1. Co₃Cu₂In (C2/m, No. 12): TM (remark: doubtful: it includes the strain energy of another functional's geometry) enthalpy of formation 0.15 eV atom⁻¹
2. KBe2BO3H2 (R32): PBEsol enthalpy of formation -1.78 eV atom⁻¹